Relaxed structures from a DFT study of interstitial C near the interface of HfO2/SiO2 on Si(001) (model 2)

They can include metastable forms and reference structures, such as a clean host or a free molecule. Learned potentials proposed many of the starting structures, and made any amorphous part.

A periodic cell (CH4Hf33O130Si122, charge +1, net moment 1 μB), relaxed in r2SCAN:
290
Lattice="10.8885 0 0 0 10.8885 0 -0.2638 -0.329 39.0348" pbc="T T T"
O 7.906 7.95 0.205
O 2.713 8.064 0.233
O 2.628 2.533 0.356
Si 1.62 6.885 0.528
Si 8.974 9.147 0.539
Si 7.288 1.598 0.617
Si 1.532 1.385 0.732
Si 8.918 3.417 0.686
Si 6.788 6.845 0.667
Si 3.817 9.18 0.715
Si 3.701 3.685 0.767
Si 10.744 7.999 1.712
Si 5.419 2.504 1.854
Si 10.722 2.519 1.936
Si 7.987 5.208 1.904
Si 2.574 5.302 2.029
Si 2.64 10.701 2.04
Si 8.053 10.742 2.032
Si 5.326 8.016 2.071
Si 9.428 6.617 3.177
Si 1.18 9.314 3.245
Si 4.054 1.186 3.304
Si 1.169 3.93 3.309
Si 6.653 3.898 3.316
Si 9.478 1.135 3.372
Si 3.975 6.61 3.377
Si 6.664 9.414 3.382
Si 2.624 2.565 4.623
Si 8.084 7.984 4.619
Si 8.061 2.538 4.66
Si 5.324 5.239 4.718
Si 10.73 5.299 4.667
Si 2.566 7.991 4.655
Si 10.806 10.662 4.713
Si 5.319 10.74 4.759
Si 1.291 1.179 6.005
Si 9.398 3.914 6.026
Si 1.231 6.632 6.026
Si 6.713 6.63 6.005
Si 3.93 9.346 6.038
Si 9.416 9.325 6.044
Si 6.711 1.208 6.059
Si 3.951 3.9 6.057
Si 10.799 2.545 7.359
Si 5.348 2.563 7.419
Si 2.596 5.283 7.402
Si 8.051 5.278 7.397
Si 5.327 7.98 7.373
Si 10.781 7.979 7.414
Si 2.607 10.719 7.415
Si 8.059 10.71 7.403
Si 3.992 1.183 8.746
Si 9.433 1.198 8.736
Si 1.246 3.91 8.745
Si 6.69 9.333 8.74
Si 6.707 3.936 8.782
Si 3.969 6.64 8.767
Si 9.414 6.623 8.759
Si 1.245 9.351 8.771
Si 2.642 2.564 10.087
Si 8.116 2.588 10.128
Si 5.336 5.292 10.144
Si 10.762 5.258 10.117
Si 8.056 7.984 10.122
Si 5.343 10.702 10.098
Si 10.742 10.694 10.114
Si 2.619 8.01 10.154
Si 1.25 1.191 11.372
Si 6.742 1.177 11.395
Si 3.997 3.903 11.484
Si 1.21 6.626 11.463
Si 6.714 6.642 11.509
Si 9.382 9.342 11.513
Si 4.003 9.38 11.51
Si 9.453 3.946 11.566
Si 2.576 -0.106 12.778
Si 0.007 2.526 12.822
Si 5.428 2.507 12.777
Si 2.59 5.278 12.799
Si 8.037 5.302 12.947
Si 5.408 8.046 12.884
Si 10.728 7.952 12.875
Si 8.022 10.75 12.852
Si 9.48 1.192 14.127
Si 3.958 1.262 14.107
Si 3.993 6.633 14.103
Si 1.251 9.371 14.104
Si 1.366 3.853 14.24
Si 6.713 3.821 14.259
Si 6.656 9.49 14.333
Si 9.336 6.701 14.377
Si 4.95 4.915 15.341
Si 10.539 4.939 15.401
Si 2.8 8.181 15.384
Si 3.387 3.128 15.458
Si 10.647 10.554 15.457
Si 8.37 2.665 15.567
Si 4.87 10.557 15.57
Si 8.274 8.478 15.724
O 9.416 3.87 15.909
O 3.865 9.309 15.911
O 9.526 9.485 16.022
H 0.411 0.306 16.63
O 0.463 5.335 16.729
O 2.078 7.476 16.65
H 5.254 5.274 16.755
O 5.053 0.421 17.007
O 8.057 1.898 16.963
O 3.8 2.724 17.017
O 7.555 8.343 17.199
Si 1.191 6.482 17.551
Si 4.655 1.701 17.945
O 0.011 7.355 18.211
Si 7.619 1.475 18.477
O 7.564 10.728 18.524
O 6.095 2.09 18.618
O 2.157 5.65 18.551
Si 7.589 9.116 18.642
O 3.9 7.469 19.101
O 3.6 1.508 19.181
O 8.925 8.645 19.425
O 4.215 9.995 19.433
O 6.35 8.531 19.533
O 8.667 2.049 19.571
Si 10.362 7.914 19.622
Si 3.093 6.208 19.733
Si 4.776 8.563 19.912
Si 3.659 0.347 20.281
O 4.205 5.188 20.265
O 0.612 8.783 20.295
O 10.503 3.825 20.597
O 9.972 6.61 20.568
Si 9.679 2.421 20.833
O 6.803 5.811 20.779
O 2.041 6.574 20.937
O 2.247 -0.109 20.977
O -0.131 1.167 21.007
Si 5.438 5.137 21.313
O 4.601 0.71 21.526
O 4.279 8.39 21.46
O 5.589 3.582 21.691
Hf 8.28 6.711 21.721
O 7.006 10.481 21.736
Hf 0.285 5.28 21.848
Hf 1.97 8.523 21.759
Si 1.03 0.556 21.945
O 8.818 2.475 22.212
O 9.132 8.643 22.242
Si 5.727 0.243 22.547
O 6.855 7.975 22.676
Si 7.738 9.375 22.686
O 0.684 10.025 22.704
O 9.227 5.459 22.826
O 5.11 5.786 22.822
O 1.681 1.594 22.953
O 0.593 7.366 22.974
O 0.051 3.768 23.109
O 2.082 5.046 23.171
O 6.139 1.517 23.473
Hf 5.454 3.541 23.629
O 2.951 8.23 23.556
Hf 4.959 7.755 23.668
O 5.437 10.012 23.72
Hf 9.169 3.381 23.948
Hf 10.373 8.888 24.059
O 8.205 10.083 24.067
Hf 1.67 3.199 24.153
O 3.73 2.818 24.333
O 7.242 4.032 24.272
Hf 1.995 6.588 24.49
O 8.984 7.755 25.099
O -0.085 2.452 25.225
O 3.862 6.579 25.192
Hf 6.755 0.408 25.251
O 8.316 1.903 25.292
O 6.181 7.576 25.34
O 0.116 10.31 25.396
O 0.744 5.3 25.496
O 0.691 7.897 25.556
O 5.262 4.408 25.888
O 9.163 4.553 25.918
O 5.881 1.987 26.13
O 2.091 3.321 26.175
Hf 9.866 0.866 26.298
Hf 10.064 6.417 26.282
Hf 3.981 2.756 26.437
Hf 7.23 3.655 26.381
Hf 7.582 8.572 26.543
O 5.786 10.094 26.508
O 8.285 10.501 26.557
Hf 5.196 6.336 26.769
Hf 0.263 3.729 27.063
Hf 1.263 9.453 27.083
O 3.183 8.855 27.198
O 3.404 0.986 27.323
O 6.937 5.322 27.501
O 9.779 2.336 27.707
O 9.041 7.612 27.651
O 0.127 0.055 27.886
O 6.28 7.818 27.896
O 10.642 5.468 27.996
O 3.806 6.224 28.239
O 0.797 7.904 28.204
Hf 4.558 10.138 28.164
O 7.285 2.871 28.275
O 3.931 3.537 28.325
O 1.149 2.714 28.575
O 6.555 10.161 29.147
Hf 2.937 1.951 29.208
Hf 2.712 7.758 29.221
O 2.305 9.894 29.256
O 4.622 0.837 29.523
Hf 10.554 1.389 29.47
Hf 7.257 4.613 29.455
Hf 10.12 7.209 29.484
Hf 6.621 1.361 29.556
O 8.612 0.886 29.685
O 4.487 8.634 29.666
Hf 6.433 8.138 29.929
Hf 4.181 4.837 30.011
O 8.805 5.698 29.986
O 5.955 6.066 29.963
O 5.715 3.308 30.219
O 8.608 8.456 30.25
O 1.625 1.137 30.533
O 0.168 5.892 30.742
O 2.989 6.306 30.671
O 1.132 8.084 30.742
O 10.422 10.506 30.738
O 2.893 3.377 30.778
O 10.593 2.724 31.103
O 7.974 3.704 31.233
Hf 1.434 10.047 31.151
Hf 8.447 10.359 31.226
O 6.919 1.165 31.519
Hf 9.815 4.559 31.569
O 6.677 9.282 31.716
Hf 1.55 2.586 32.132
O 5.041 4.792 32.12
Hf 6.345 3.029 32.243
Hf 1.577 6.396 32.209
O 2.893 9.473 32.41
O 0.913 4.466 32.643
O 5.407 7.392 32.583
C 3.607 1.33 32.722
O 4.627 2.027 32.753
O 0.912 0.564 32.941
Si 6.134 8.726 33.145
Si 4.748 6.006 33.169
O 8.843 10.362 33.193
O 9.041 5.229 33.263
O 3.181 6.189 33.407
Si 3.684 10.428 33.42
O 0.493 7.489 33.458
O 5.104 9.778 33.84
O 6.587 3.323 34.171
O 7.366 8.473 34.169
Si 1.378 0.724 34.471
O 1.522 2.42 34.474
O 5.614 5.766 34.511
Si 8.56 9.541 34.556
O 2.778 -0.057 34.741
Si 9.251 5.057 34.843
Si 0.018 7.564 34.984
O 10.158 3.712 35.073
O 9.905 8.832 35.138
Si 6.401 4.538 35.204
O 10.05 6.288 35.483
Si 0.777 3.459 35.564
O 0.391 0.353 35.683
O 7.881 4.962 35.691
O 1.639 4.785 35.761
O 7.964 10.431 35.8
O 1.344 7.47 35.965
O 5.491 4.217 36.503
Si 1.916 6.114 36.662
O 0.695 2.609 36.945
O 3.53 6.142 36.895
Si 0.093 1.112 37.084
Si 8.274 -0.035 37.316
O 9.393 1.141 37.32
Si 4.655 5.145 37.519
O 6.992 0.593 38.123
O 1.123 5.896 38.088
O 8.917 9.602 38.157
O 0.792 0.388 38.35
H 9.028 3.537 38.356
O 3.89 4.07 38.437
O 5.705 6.022 38.391
H 4.191 9.456 38.553

A periodic cell (CH4Hf33O130Si122, charge +1, net moment 1 μB), relaxed in r2SCAN:
290
Lattice="10.8885 0 0 0 10.8885 0 -0.2638 -0.329 39.0348" pbc="T T T"
O 7.933 7.962 0.213
O 2.716 8.058 0.265
O 2.652 2.547 0.361
Si 9.002 9.159 0.541
Si 7.328 1.607 0.609
Si 1.632 6.876 0.583
Si 1.556 1.397 0.729
Si 8.951 3.425 0.691
Si 6.818 6.856 0.675
Si 3.827 9.177 0.723
Si 3.728 3.695 0.779
Si 10.758 8.009 1.735
Si 5.448 2.505 1.852
Si 10.748 2.522 1.944
Si 8.013 5.214 1.907
Si 2.659 10.709 2.041
Si 8.074 10.749 2.032
Si 2.602 5.298 2.063
Si 5.347 8.02 2.076
Si 9.443 6.622 3.19
Si 4.076 1.191 3.304
Si 1.188 3.928 3.326
Si 6.675 3.902 3.316
Si 1.2 9.325 3.255
Si 9.498 1.14 3.376
Si 4.002 6.617 3.394
Si 6.683 9.421 3.384
Si 2.644 2.562 4.632
Si 8.096 7.989 4.627
Si 8.078 2.542 4.663
Si 5.347 5.24 4.726
Si 10.746 5.301 4.676
Si 2.584 7.998 4.663
Si 10.822 10.668 4.721
Si 5.335 10.743 4.761
Si 1.306 1.182 6.013
Si 9.411 3.918 6.032
Si 1.245 6.636 6.031
Si 6.728 6.634 6.014
Si 9.429 9.329 6.049
Si 3.945 9.352 6.044
Si 6.725 1.212 6.062
Si 3.968 3.903 6.061
Si 10.81 2.547 7.364
Si 5.361 2.564 7.424
Si 2.609 5.285 7.405
Si 8.063 5.28 7.404
Si 5.338 7.982 7.378
Si 10.791 7.981 7.419
Si 2.619 10.721 7.422
Si 8.069 10.713 7.406
Si 9.442 1.201 8.739
Si 1.255 3.913 8.748
Si 6.699 9.337 8.743
Si 4.001 1.186 8.75
Si 6.716 3.939 8.786
Si 3.977 6.642 8.77
Si 9.423 6.626 8.765
Si 1.254 9.352 8.775
Si 2.648 2.565 10.089
Si 8.122 2.588 10.13
Si 5.342 5.293 10.147
Si 10.769 5.258 10.121
Si 8.061 7.986 10.125
Si 5.349 10.702 10.102
Si 10.747 10.694 10.117
Si 2.624 8.01 10.157
Si 1.253 1.192 11.372
Si 6.747 1.178 11.396
Si 4 3.905 11.486
Si 1.215 6.628 11.466
Si 6.715 6.645 11.511
Si 9.385 9.343 11.515
Si 4.006 9.38 11.512
Si 9.456 3.946 11.567
Si 2.576 -0.107 12.778
Si 0.007 2.524 12.824
Si 5.428 2.506 12.777
Si 2.591 5.279 12.802
Si 8.037 5.302 12.945
Si 5.406 8.045 12.889
Si 10.728 7.951 12.877
Si 8.022 10.749 12.854
Si 9.479 1.19 14.128
Si 3.955 1.262 14.105
Si 3.99 6.633 14.109
Si 1.248 9.373 14.105
Si 1.363 3.853 14.239
Si 6.711 3.823 14.254
Si 6.652 9.492 14.333
Si 9.334 6.699 14.376
Si 4.949 4.913 15.343
Si 10.531 4.934 15.401
Si 2.789 8.178 15.389
Si 3.382 3.13 15.454
Si 10.642 10.55 15.461
Si 8.36 2.663 15.561
Si 4.861 10.555 15.57
Si 8.267 8.473 15.722
O 9.41 3.863 15.907
O 3.859 9.304 15.911
O 9.521 9.48 16.021
H 0.405 0.3 16.636
O 0.452 5.331 16.729
O 2.054 7.48 16.651
H 5.256 5.266 16.757
O 8.028 1.891 16.948
O 5.031 0.422 17.005
O 3.783 2.727 17.014
O 7.541 8.331 17.189
Si 1.174 6.479 17.555
Si 4.633 1.701 17.944
O -0.009 7.341 18.221
Si 7.593 1.466 18.463
O 2.144 5.646 18.548
O 7.534 10.719 18.503
O 6.073 2.086 18.614
Si 7.566 9.108 18.632
O 3.866 7.483 19.09
O 3.572 1.511 19.174
O 8.904 8.647 19.413
O 4.2 10.002 19.427
O 8.647 2.035 19.55
O 6.324 8.523 19.517
Si 10.333 7.909 19.627
Si 3.073 6.217 19.731
Si 4.753 8.567 19.903
Si 3.631 0.348 20.273
O 4.198 5.209 20.253
O 0.58 8.785 20.297
O 10.455 3.83 20.562
O 9.942 6.61 20.58
Si 9.65 2.42 20.814
O 6.804 5.82 20.783
O 2.015 6.584 20.929
O 2.219 -0.115 20.964
O 10.737 1.176 20.998
Si 5.432 5.144 21.299
O 4.571 0.716 21.518
O 4.258 8.39 21.452
O 5.582 3.589 21.667
O 6.976 10.473 21.708
Hf 0.256 5.256 21.838
Hf 8.268 6.706 21.757
Hf 1.94 8.529 21.755
Si 1.008 0.561 21.936
O 8.771 2.465 22.184
O 9.115 8.648 22.225
Si 5.703 0.239 22.527
O 6.836 7.98 22.673
Si 7.722 9.38 22.664
O 0.656 10.036 22.702
O 5.094 5.788 22.807
O 1.677 1.587 22.94
O 9.233 5.448 22.855
O 0.024 3.698 23.042
O 0.568 7.386 22.988
O 2.042 5.051 23.132
O 6.125 1.511 23.449
Hf 5.441 3.532 23.607
Hf 4.926 7.743 23.648
O 2.923 8.224 23.55
O 5.415 10.01 23.701
Hf 9.148 3.339 23.928
O 8.189 10.103 24.036
Hf 1.643 3.212 24.121
Hf 10.359 8.898 24.065
O 3.702 2.811 24.278
O 7.234 4.008 24.256
Hf 1.955 6.586 24.485
O 8.941 7.76 25.019
Hf 6.731 0.392 25.222
O -0.103 2.429 25.215
O 3.82 6.558 25.181
O 8.296 1.874 25.275
O 0.641 5.239 25.344
O 6.147 7.539 25.314
O 0.096 10.277 25.438
O 0.648 7.843 25.625
O 5.238 4.382 25.818
O 9.111 4.493 25.925
O 5.856 1.962 26.101
O 2.075 3.366 26.135
Hf 9.973 6.359 26.144
Hf 9.835 0.851 26.311
Hf 3.954 2.732 26.373
Hf 7.188 3.614 26.377
Hf 7.494 8.563 26.507
O 5.746 10.059 26.463
O 8.25 10.478 26.539
Hf 5.167 6.294 26.757
Hf 0.239 3.722 27.015
O 3.379 0.96 27.24
O 3.119 8.786 27.232
Hf 1.212 9.437 27.175
O 6.852 5.248 27.512
O 8.939 7.521 27.536
O 9.752 2.34 27.704
O 0.083 0.064 27.908
O -0.145 5.554 27.866
O 6.227 7.795 27.88
Hf 4.514 10.108 28.134
O 3.82 6.208 28.247
O 7.251 2.796 28.273
O 3.944 3.503 28.251
O 1.133 2.698 28.502
O 0.728 8 28.46
Hf 2.923 1.923 29.121
O 6.508 10.119 29.095
O 2.312 10.001 29.204
Hf 9.945 7.087 29.327
Hf 2.711 7.739 29.279
O 4.601 0.813 29.462
Hf 10.552 1.413 29.483
Hf 7.198 4.497 29.493
Hf 6.604 1.282 29.552
O 8.63 0.819 29.696
O 8.943 5.359 29.73
O 4.454 8.628 29.687
Hf 4.163 4.818 29.948
O 5.992 6.052 29.949
Hf 6.387 8.126 29.937
O 5.66 3.209 30.211
O 8.549 8.393 30.157
O 1.616 1.239 30.515
O 2.852 3.392 30.63
O 2.807 6.109 30.565
O 10.516 10.477 30.782
O -0.123 6.334 31.004
O 10.565 2.797 31.069
O 1.695 8.207 31.056
Hf 1.607 10.176 31.183
Hf 8.533 10.313 31.223
O 7.828 3.825 31.38
O 6.926 1.131 31.504
Hf 9.759 4.617 31.566
O 6.74 9.298 31.722
O 4.987 4.817 32.046
Hf 1.613 2.698 32.078
O 3.333 10.113 32.21
Hf 6.143 2.901 32.27
Hf 1.579 6.494 32.253
O 0.916 4.531 32.527
O 5.509 7.382 32.492
C 3.944 2.214 32.678
O 1.106 0.67 32.932
O 4.728 1.253 33.139
Si 4.785 6.028 33.099
Si 6.253 8.67 33.139
O 8.897 10.357 33.206
O 9.075 5.294 33.285
O 3.242 6.335 33.364
Si 4.046 -0.277 33.517
O 0.574 7.545 33.599
O 5.253 9.66 33.967
O 7.504 8.388 34.13
O 6.457 3.287 34.174
O 5.643 5.785 34.447
Si 1.575 0.843 34.459
O 1.593 2.53 34.485
Si 8.611 9.531 34.566
O 3.016 0.133 34.705
Si 9.26 5.097 34.858
O 10.198 3.769 35.077
Si 0.032 7.604 35.094
Si 6.378 4.539 35.167
O 9.949 8.896 35.231
O 10.018 6.337 35.545
Si 0.809 3.514 35.584
O 0.614 0.375 35.663
O 7.869 4.919 35.658
O 1.654 4.851 35.791
O 7.93 10.394 35.791
O 1.324 7.513 36.115
O 5.465 4.269 36.477
Si 1.924 6.142 36.744
O 0.723 2.635 36.946
Si 0.177 1.111 37.041
O 3.537 6.188 36.959
O 9.467 1.096 37.195
Si 8.316 -0.043 37.285
Si 4.671 5.175 37.535
O 7.062 0.624 38.108
O 1.138 5.855 38.16
O 8.951 9.613 38.16
O 0.825 0.404 38.345
H 9.065 3.517 38.353
O 5.746 6.033 38.395
O 3.927 4.089 38.458
H 4.19 9.44 38.549

A periodic cell (CH4Hf33O130Si122, charge +2), relaxed in r2SCAN:
290
Lattice="10.8885 0 0 0 10.8885 0 -0.2638 -0.329 39.0348" pbc="T T T"
O 7.921 7.946 0.22
O 2.715 8.044 0.265
O 2.639 2.531 0.372
Si 8.989 9.144 0.538
Si 7.319 1.595 0.605
Si 1.627 6.866 0.576
Si 1.543 1.379 0.729
Si 8.943 3.413 0.685
Si 6.804 6.841 0.675
Si 3.822 9.166 0.718
Si 3.713 3.679 0.785
Si 10.75 7.996 1.737
Si 5.44 2.489 1.857
Si 10.736 2.511 1.945
Si 8.004 5.2 1.908
Si 2.651 10.693 2.043
Si 8.064 10.738 2.034
Si 2.59 5.288 2.067
Si 5.336 8.009 2.081
Si 9.435 6.609 3.187
Si 4.066 1.177 3.303
Si 1.177 3.915 3.325
Si 6.666 3.889 3.316
Si 1.19 9.312 3.254
Si 9.487 1.129 3.376
Si 3.991 6.606 3.394
Si 6.676 9.408 3.383
Si 2.635 2.55 4.635
Si 8.09 7.975 4.63
Si 8.069 2.531 4.668
Si 5.339 5.229 4.728
Si 10.736 5.29 4.679
Si 2.574 7.987 4.669
Si 10.813 10.657 4.723
Si 5.328 10.732 4.765
Si 1.296 1.171 6.013
Si 9.403 3.907 6.033
Si 1.236 6.625 6.032
Si 6.72 6.623 6.014
Si 3.938 9.342 6.045
Si 9.422 9.318 6.049
Si 6.716 1.201 6.064
Si 3.96 3.892 6.061
Si 10.803 2.537 7.369
Si 5.353 2.555 7.429
Si 2.602 5.274 7.41
Si 8.056 5.27 7.409
Si 5.331 7.972 7.383
Si 10.783 7.971 7.424
Si 2.611 10.711 7.426
Si 8.063 10.702 7.411
Si 9.435 1.191 8.741
Si 1.248 3.904 8.749
Si 6.692 9.327 8.744
Si 3.994 1.177 8.751
Si 6.709 3.928 8.787
Si 3.97 6.633 8.771
Si 9.415 6.616 8.767
Si 1.248 9.342 8.776
Si 2.642 2.556 10.095
Si 8.116 2.578 10.137
Si 10.763 5.249 10.127
Si 8.054 7.977 10.132
Si 5.343 10.694 10.107
Si 10.743 10.686 10.123
Si 5.337 5.285 10.151
Si 2.618 8 10.162
Si 1.248 1.185 11.375
Si 6.739 1.169 11.4
Si 3.994 3.898 11.487
Si 1.208 6.62 11.469
Si 6.709 6.636 11.514
Si 9.38 9.336 11.517
Si 4 9.372 11.513
Si 9.45 3.938 11.569
Si 0.002 2.516 12.833
Si 5.423 2.5 12.784
Si 2.586 5.272 12.807
Si 2.571 10.774 12.786
Si 10.723 7.945 12.883
Si 5.399 8.038 12.895
Si 8.016 10.742 12.861
Si 8.033 5.294 12.952
Si 9.475 1.18 14.132
Si 3.951 1.255 14.107
Si 3.985 6.625 14.112
Si 1.242 9.367 14.109
Si 1.363 3.844 14.242
Si 6.707 3.817 14.258
Si 6.647 9.483 14.336
Si 9.33 6.692 14.378
Si 4.949 4.911 15.351
Si 10.529 4.925 15.409
Si 2.783 8.17 15.397
Si 3.384 3.125 15.463
Si 10.639 10.544 15.472
Si 8.356 2.652 15.569
Si 4.855 10.547 15.581
Si 8.264 8.466 15.732
O 9.407 3.853 15.904
O 3.853 9.297 15.914
O 9.517 9.472 16.023
H 0.401 0.295 16.646
O 2.043 7.471 16.65
O 0.449 5.321 16.735
H 5.257 5.267 16.764
O 5.027 0.419 17.008
O 8.025 1.881 16.952
O 3.787 2.724 17.017
O 7.538 8.324 17.195
Si 1.169 6.47 17.563
Si 4.633 1.698 17.953
O -0.015 7.331 18.226
Si 7.594 1.457 18.471
O 2.147 5.64 18.549
O 7.531 10.711 18.506
O 6.074 2.08 18.62
Si 7.564 9.101 18.64
O 3.853 7.492 19.089
O 3.568 1.512 19.178
O 8.903 8.641 19.417
O 4.208 10.007 19.428
O 6.321 8.513 19.519
O 8.652 2.027 19.551
Si 10.332 7.904 19.633
Si 3.074 6.217 19.731
Si 4.75 8.567 19.902
O 4.211 5.218 20.245
Si 3.632 0.348 20.277
O 0.582 8.78 20.296
O 10.457 3.829 20.559
O 9.943 6.607 20.59
Si 9.653 2.418 20.814
O 6.817 5.812 20.792
O 2.017 6.577 20.931
O 2.221 -0.119 20.965
O 10.742 1.177 21.005
Si 5.437 5.144 21.298
O 4.571 0.718 21.52
O 4.255 8.39 21.452
O 5.576 3.587 21.665
O 6.979 10.473 21.709
Hf 0.263 5.25 21.835
Hf 8.274 6.701 21.77
Hf 1.943 8.526 21.752
Si 1.014 0.56 21.939
O 8.771 2.467 22.182
O 9.118 8.65 22.23
Si 5.705 0.238 22.526
O 6.837 7.979 22.669
Si 7.723 9.378 22.665
O 0.661 10.033 22.703
O 5.095 5.788 22.806
O 1.688 1.582 22.946
O 9.242 5.438 22.865
O 0.033 3.687 23.036
O 0.572 7.384 22.99
O 2.047 5.047 23.137
O 6.127 1.511 23.447
Hf 5.442 3.526 23.602
Hf 4.928 7.744 23.641
O 2.924 8.222 23.55
O 5.414 10.011 23.7
Hf 9.153 3.346 23.921
O 8.179 10.094 24.047
Hf 1.648 3.208 24.123
Hf 10.37 8.896 24.061
O 3.706 2.815 24.291
O 7.232 4.011 24.254
Hf 1.961 6.585 24.484
O 8.946 7.75 25.001
Hf 6.727 0.394 25.221
O -0.1 2.432 25.216
O 3.825 6.559 25.186
O 8.295 1.879 25.274
O 0.644 5.24 25.345
O 6.15 7.541 25.306
O 0.102 10.279 25.437
O 0.657 7.846 25.629
O 5.245 4.386 25.838
O 9.116 4.49 25.922
O 5.851 1.965 26.093
O 2.078 3.373 26.143
Hf 9.976 6.358 26.133
Hf 9.837 0.853 26.303
Hf 3.955 2.742 26.384
Hf 7.194 3.604 26.364
Hf 7.509 8.569 26.48
O 5.751 10.059 26.468
O 8.252 10.486 26.54
Hf 5.177 6.3 26.747
Hf 0.237 3.728 27.012
O 3.379 0.965 27.244
O 3.137 8.791 27.241
Hf 1.232 9.448 27.168
O 6.883 5.254 27.504
O 8.972 7.561 27.514
O 9.746 2.341 27.703
O 0.084 0.068 27.906
O -0.158 5.561 27.867
O 6.268 7.786 27.872
Hf 4.521 10.131 28.139
O 7.235 2.792 28.271
O 3.946 3.496 28.28
O 3.843 6.201 28.253
O 1.129 2.709 28.504
O 0.767 8.018 28.469
Hf 2.907 1.91 29.129
O 6.51 10.137 29.107
O 2.337 10.044 29.201
Hf 9.959 7.136 29.303
Hf 2.743 7.737 29.276
Hf 7.22 4.519 29.447
O 4.613 0.845 29.465
Hf 10.545 1.407 29.467
Hf 6.606 1.295 29.58
O 8.628 0.833 29.723
O 4.477 8.634 29.676
O 8.92 5.452 29.751
Hf 6.409 8.128 29.911
Hf 4.17 4.794 29.955
O 5.99 6.035 29.98
O 8.561 8.422 30.134
O 5.703 3.237 30.253
O 1.583 1.256 30.519
O 2.832 6.102 30.573
O 2.863 3.368 30.667
O 10.52 10.465 30.772
O 10.574 2.845 31.048
O -0.082 6.396 30.981
O 1.782 8.23 31.074
Hf 1.624 10.193 31.183
Hf 8.543 10.302 31.23
O 7.96 3.773 31.294
O 6.94 1.147 31.548
Hf 9.803 4.695 31.553
O 6.751 9.25 31.714
Hf 1.513 2.728 32.059
O 5.01 4.731 32.138
O 3.385 10.23 32.146
Hf 6.35 3.006 32.263
Hf 1.607 6.529 32.253
O 0.88 4.575 32.523
O 5.483 7.352 32.557
O 1.088 0.666 32.921
O 3.485 2.286 32.91
C 4.543 1.655 32.976
Si 6.24 8.664 33.143
Si 4.781 5.987 33.156
O 8.893 10.344 33.209
O 9.026 5.284 33.271
O 3.231 6.269 33.389
Si 4.099 -0.164 33.472
O 0.597 7.592 33.587
O 5.27 9.717 33.926
O 7.49 8.379 34.137
O 6.547 3.284 34.206
Si 1.563 0.839 34.45
O 1.497 2.525 34.478
O 5.619 5.75 34.513
Si 8.599 9.52 34.569
O 3.02 0.153 34.673
Si 9.24 5.114 34.851
O 10.15 3.776 35.087
Si 0.045 7.622 35.082
Si 6.395 4.524 35.218
O 9.945 8.9 35.236
O 10.03 6.348 35.5
Si 0.758 3.505 35.594
O 0.625 0.351 35.668
O 7.87 4.97 35.692
O 1.62 4.834 35.791
O 7.911 10.382 35.79
O 1.33 7.505 36.109
O 5.484 4.217 36.52
Si 1.915 6.125 36.733
O 3.531 6.149 36.942
Si 0.169 1.087 37.038
O 0.689 2.622 36.954
O 9.459 1.072 37.193
Si 8.303 -0.059 37.282
Si 4.662 5.147 37.54
O 7.051 0.61 38.109
O 1.131 5.848 38.154
O 8.934 9.594 38.158
O 0.815 0.386 38.347
H 9.058 3.506 38.348
O 5.724 6.02 38.401
O 3.906 4.074 38.466
H 4.186 9.431 38.546
